Within r2SCAN, a (001) slab of Ti10ON10 (P4/mmm, No. 123) is found to have a work function of 5.62 eV. AlPoI (P21/c) was studied in r2SCAN+rVV10, where its density equals 5.38 g/cm³, its energy above competing phases equals 5 meV/atom and its cohesive energy equals 3.06 eV/atom. Within r2SCANh, AgGa15As15I (Cm, No. 8) (without spin polarization) is found to have a theoretical band gap of 0.75 eV. Mg2HgTe3 (Cc, No. 9) was studied in the study of doping limits (r2SCAN+rVV10, against HSE06's band edges), where its n-type doping limit below the conduction-band bottom equals 0.30 eV and its p-type doping limit above the valence-band top equals 0.25 eV. Rh4CuZn5 (P4/m, No. 83) was studied in r2SCAN, where its density equals 10.12 g/cm³, its energy above competing phases equals 4 meV/atom, its cohesive energy equals 3.72 eV/atom and its states at Fermi level equals 0.37 per eV per atom. Within r2SCAN, a (0001) slab of epsilon-NiIn (slab: large) is found to have an adsorption energy of H by r2SCAN of -0.96 eV, an adsorption energy of S by r2SCAN of -2.21 eV and an adsorption energy of H less that of S by r2SCAN of 1.25 eV. Sr2Pb6La4V5S22 (P-1, No. 2) was studied in r2SCAN+rVV10, where its density equals 5.49 g/cm³, its energy above competing phases equals 14 meV/atom and its cohesive energy equals 4.89 eV/atom. Within r2SCAN, Bi4GeS8 (F-43m, No. 216) is found to have a net moment of 0.00 μB/atom. Cd2BeTe3 (Cmc2_1, No. 36) was studied in HSE06, where its theoretical band gap equals 2.31 eV. PdGe (Cmcm, No. 63) was studied in r2SCAN, where its energy of formation equals -0.23 eV/atom. A (010) slab of TaCoB3 (Cmcm, No. 63) (without spin polarization) was studied in r2SCAN, where its work function equals 4.95 eV. Within r2SCAN+rVV10, a (10-12) slab of Na3SeS2 (P-62m, No. 189) is found to have a surface energy of 0.44 J/m2. Within r2SCAN, Rb2HfO2(O2) (C2/c, No. 15) is found to have a net moment of 0.00 μB/atom. Sr3Ni2O6 (R-3c, No. 167) was studied in r2SCAN, where its volume equals 12.7 Å³/atom. MgIn2HfSe4 (P2/m, No. 10) was studied in r2SCAN+rVV10, where its density equals 6.23 g/cm³, its energy above competing phases equals 85 meV/atom and its cohesive energy equals 4.10 eV/atom. Within r2SCAN+U, a neutral vacant O site in andradite (Ca3Fe2Si3O12) is found to have a change of the net moment by a vacancy of 2 μB. Ni2PtCu2Al5 (R-3m) was studied in r2SCAN, where its net moment equals 0.00 μB/atom. Within LDA, H at an interstitial site in SrRh6SbAs3 (P-6m2, No. 187) is found to have a binding energy of one added H atom of -0.29 eV, a volume that one added H atom takes up of 2.7 Å³ and a change of the cell's net moment with one H atom added of 0.00 μB. Be2SiC2 (P-4m2, No. 115) was studied in r2SCAN, where its shear modulus equals 232 GPa and its Young's modulus equals 513 GPa. RbAlTiO4 (Pna2_1, No. 33) was studied in r2SCAN, where its density equals 3.12 g/cm³ and its cohesive energy equals 5.97 eV/atom. A (321) slab of Ta2Si (I4/mcm, No. 140) was studied in r2SCAN, where its surface energy equals 2.91 J/m2. Na5Cu5O6F2 (P21/m) was studied in r2SCAN (remark: the magnetic order is undecided), where its net moment equals 0.11 μB/atom. LiSiB (P63mc) was studied in r2SCAN, where its net moment equals 0.00 μB/atom. Within r2SCAN+rVV10, Pd7PtIn2Al2 (Pm, No. 6) is found to have a volume of 15.3 Å³/atom.